HSE06-D3(BJ)//r²SCAN+rVV10 with a ωB97M-V cluster correction run on (101)-oriented alpha-cristobalite SiO2 with a silanol number of 4.9 OH/nm2 (all single silanols), reaction O-H* + SnMe(NMe2)3 → O-Sn(NMe2)3* + CH4 (first ligand exchange), 1.63 nm² cell (remark: r2SCAN+rVV10 missed its lab check on barriers; a barrierless path may exist) finished: activation energy from the adsorbed state = 1.61 eV, relative energy of the TS (separated reactants = 0) = 0.27 eV, activation barrier for the reverse reaction, starting from the adsorbed products = 2.13 eV